Within r²SCAN+U, Cs4KBaNi6O12 (space group P-1) (temperature: 300) is found to have a share of the heat-carrying phonons' scattering that is by four-phonon collisions at 300 K by the Boltzmann equation in r2SCAN+U of 7.1 % and a free path beyond which half of the heat is carried at 300 K by the Boltzmann equation in r2SCAN+U of 6.1 nm.
The (111) surface of cubic LiInSi (space group No. 216) was studied in r²SCAN+rVV10, where its surface energy equals 0.43 J/m².
Within hybrid DFT (HSE06), triclinic ZnTaNbO6 (space group No. 1) is found to have a formation energy of -2.51 eV per atom.
Within the Boltzmann equation for a metal (r²SCAN, scaled by Ziman's formula, with PBEsol's spin-orbit correction), La3Pd7Au2 (space group P4/mmm) (spin-orbit: if heavy) is found to have a phonon-limited resistivity at 77 K by Ziman's formula in r2SCAN, with any correction for spin-orbit coupling of 1.13 μΩ cm.
hexagonal Zr5Si3B (space group No. 193) (spin-orbit: if heavy) was studied in DFT (r2SCAN), where its resistivity at 300 K of a square wire 8 nm wide in r2SCAN, with any correction for spin-orbit coupling equals 68.2 μΩ cm.
GaSiAs (space group P212121) was studied in r²SCANh, where its calculated band gap equals 1.09 eV.
Within r²SCAN+U, orthorhombic GdNi2O5 (space group No. 55) (remark: the magnetic order is undecided) is found to have a largest atomic moment of 6.86 μB, a magnetisation of 0.00 T and a lead of parallel spins over the best other order of -2.5 meV per magnetic atom.
trigonal AcZrNbO6 (space group No. 149) was studied in PBE0, where its volume equals 15.0 Å³ per atom.
cubic antiperovskite Na3HTe (temperature: 900, bands: hse06, carriers: holes, doping: 19) was studied in phonons at Γ and the response to a field (r²SCAN), where its static permittivity, as AMSET was given it equals 11.2 and its polar phonon's effective energy equals 31 meV.
Within HSE06+D3, tetragonal trifluorosulfonium tetrafluoroborate (space group No. 82) is found to have a net magnetic moment of 0.00 μB per atom.
orthorhombic Hf2ZrN4 (space group No. 63) was studied in strained cells' levels (r²SCAN, without spin-orbit coupling), where its electrons' deformation potential equals 5.3 eV.
HfAs2O7 (space group P21/c) was studied in a calculation of effective masses (r²SCAN on HSE06's structure, without spin-orbit coupling), where its distance from the electrons' edge to the other spin's equals 0.00 eV, its electrons' distance to the next band at their edge equals 0.32 eV, its holes' least distance to the next band, among the states near their edge equals 0.00 eV, its hole mass in the lightest direction equals 7.13 mₑ, its hole mass in the heaviest direction equals 16.75 mₑ and its distance from the holes' edge to the other spin's equals 0.00 eV.